| Formula | Space group | Case | Functional | Remark | Result |
|---|---|---|---|---|---|
| orthorhombic SnZn2Zr5 | No. 69 | neutral tin vacancy defect (VSn), 32-atom cell, chemical potentials of the pure elements | HSE06 hybrid DFT | doubtful: it includes the strain energy of another functional's geometry | formation enthalpy 3.8 eV |
| orthorhombic GaInSe3 | No. 36 | - | PET-OMat-S+D3(BJ) (machine-learned potential) | - | mean atomic volume 26 Å3/atom |
| monoclinic Ga4In2PAs5 | No. 8 | - | M05-2X | - | computed maximum gap around the Fermi energy 3.277 eV; computed gap between the highest occupied and lowest unoccupied levels 3.277 eV |
| tetragonal Rh5ZrP | No. 123 | neutral interstitial hydrogen (H_i), 28-atom supercell | HSE12s | - | electronic density of states near the Fermi level (within about 0.4 eV) 0.486 states/eV per atom |
| Hf3NbAl2 | P-3m1 | - | DFT (PBEsol) | - | electronic density of states near the Fermi level (within about 0.2 eV) 0.872 states/eV per atom; G_VRH 60.54 GPa; Hill-averaged Young's modulus 157.0 GPa; C11 223.2 GPa; C12 104.3 GPa; C13 71.68 GPa |
| tetragonal ZnPd2V (110) surface | No. 123 | slab thickness = 7.7 Å | DFT (PBEsol) | - | E_vac − EF 4.6 eV |
| orthorhombic SnHfO4 | No. 30 | - | TPSS | - | electron effective mass 0.41 m₀ |
| cubic TcV (110) surface | No. 221 | slab thickness = 6.3 Å | HSE12s | - | electronic density of states near the Fermi level (within about 0.2 eV) 0.617 states/eV per atom |